Computed values

## Mn8CoNiPt6 (Fmm2)
DFT (r2SCAN) results
energy lowering from the most stable collinear to a non-collinear spin structure: 0.0 meV per magnetic atom
frozen-geometry noncollinear (NCL) energy gain: 0.0 meV per magnetic atom
energy lowering from the most stable planar or collinear to a non-coplanar spin structure: 0.0 meV per magnetic atom
E(trial's own order) − E(lowest order found, collinear or not): 0.0 meV per magnetic atom
net magnetization per magnetic atom after relaxation of the spin directions: 0.00 μ_B
magnetisation μ₀M with spins free to rotate: 0.00 T

## MnNiSi (P-62m)
DFT (r2SCAN) results
energy lowering from the most stable collinear to a non-collinear spin structure: 0.0 meV per magnetic atom
frozen-geometry noncollinear (NCL) energy gain: 0.0 meV per magnetic atom
energy lowering from the most stable planar or collinear to a non-coplanar spin structure: 0.0 meV per magnetic atom
E(trial's own order) − E(lowest order found, collinear or not): 0.0 meV per magnetic atom
net magnetization per magnetic atom after relaxation of the spin directions: 3.27 μ_B
magnetisation μ₀M with spins free to rotate: 1.05 T